Calculations on RuCp2 adsorbed on GaN(0001), with three F for every four top Ga atoms (coverage 0.95 per nm², intact) with r²SCAN+rVV10 (remark: the slab has an unscreened polarization field; a bond of the surface opens) yield a shortest bond from adsorbate C to surface Ga of 2.03 Å, a largest change in C-H bond length on adsorption of 0.111 Å, a largest change in C-C bond length on adsorption of 0.061 Å and a largest change in Ru-C bond length on adsorption of 0.054 Å.